First-principles data

We ran r2SCAN on a (010) surface slab of TiNi5 (~10 Å thick, outermost Ni replaced by Pd) and found that its D(E) averaged from about 0.2 eV below to about 0.2 eV above EF is 0.689 states/eV per atom.